crystal & symmetry & theory & mean atomic volume [Å³/atom] \\
\hline
Ga5AgSe4S4 & #111 & r2SCAN meta-GGA & 23.5 \\
SrCa2P2 & P-3m1 & r2SCAN+rVV10 & 28.3 \\